Within HSE06, tetragonal CaGaSiZn<sub>2</sub> (I4mm) (keeping the SrZn<sub>2</sub>GaSi lattice) is found to have a lowest optical phonon frequency at Γ (imaginary shown as negative) of 79.64 1/cm.
Within r²SCAN, SrCaLa4In2N2 (I4/mmm) is found to have a density of states N(E) averaged over approximately E<sub>F</sub> ± 0.2 eV of 0.406 states/eV per atom.
Within MACE-MPA-0 (machine-learned potential), Cr3MnAl2 (P4mm) (on the lattice of Cr3MnGa2) (remark: without LO-TO splitting) is found to have a highest optical phonon frequency at Γ of 320 1/cm.
Within r²SCAN, rhombohedral ordered Hg<sub>0.4</sub>Zn<sub>0.6</sub>S (R3m) is found to have a lattice constant a of 3.933 Å, a lattice parameter c of 49.20 Å, a crystal density of 5.726 g/cm3 and a mean nearest-neighbour distance of 2.373 Å.
Within DSH, LiCdBiF6 (P3) is found to have a calculated bandgap energy of 8.07 eV.
monoclinic Ca<sub>2</sub>N<sub>4</sub>SnZr (P2/m) (2 GPa) was studied in HSE06, where its volume equals 13.0 Å³/atom.
Within PET-OMAD-S (machine-learned potential), CuIn2PSe2 (I-4m2) (at 4 GPa) is found to have a lowest optical phonon frequency at Γ (imaginary shown as negative) of 41.29 1/cm.
Within PBEsol, YPd5Te (P4/mmm) is found to have a ΔE<sub>f</sub> of -0.62 eV per atom.
Within r²SCAN, stannite-type Cu<sub>2</sub>HgSiTe<sub>4</sub> ((110) biaxial strain, ε = +3%) (remark: without LO-TO splitting) is found to have a highest optical phonon frequency at Γ of 333 1/cm.
Within LDA, CdI2-type Se<sub>2</sub>Sn is found to have a calculated bandgap energy of 0.19 eV. When Se2Sn (P-3m1) is measured, the band gap is 1.0 eV (CdI2 type (C6), indirect).
tetragonal LaMg<sub>2</sub>Zn<sub>2</sub> (I4/mmm) was studied in PBEsol, where its lowest optical phonon frequency at Γ (imaginary shown as negative) equals 95.30 1/cm.
cubic AlNbO<sub>6</sub>Pb<sub>2</sub> (Fm-3m) was studied in DD-PBE0, where its calculated bandgap energy equals 3.85 eV.
TaV2C2 (R-3m) was studied in PBEsol, where its elastic modulus C<sub>33</sub> equals 445.3 GPa, its elastic modulus C<sub>44</sub> equals 103.9 GPa, its unscreened plasma energy averaged over polarisation directions equals 4.612 eV, its ab-plane unscreened plasma frequency equals 4.559 eV, its ω<sub>p</sub> ∥ c equals 4.715 eV and its direction-averaged ρλ equals 10.26 10⁻¹⁶ Ω m².
Within r²SCAN, orthorhombic Mo<sub>3</sub>TaTi<sub>2</sub> (Cmmm) (uniaxial strain ∥ [100]: +2%) is found to have a maximum first-shell bond length around tantalum of 2.805 Å and a ⟨ε<sub>⊥</sub>⟩ of -0.891 %.
monoclinic Cu<sub>5</sub>W (C2/m) was studied in HSE12s, where its density of states N(E) averaged over approximately E<sub>F</sub> ± 0.2 eV equals 0.439 states/eV per atom.
Within MACE-MPA-0 (machine-learned potential), tetragonal Ag<sub>2</sub>AuMnS<sub>4</sub> (I-42m) (remark: doubtful: it relaxed to a cell whose proportions differ from the given one's by over 8%) is found to have a G<sub>VRH</sub> of 10.92 GPa, a VRH-averaged elastic modulus E of 30.88 GPa, an elastic modulus C<sub>11</sub> of 67.21 GPa, an elastic modulus C<sub>12</sub> of 55.46 GPa, an elastic modulus C<sub>13</sub> of 54.54 GPa and an elastic modulus C<sub>33</sub> of 70.84 GPa.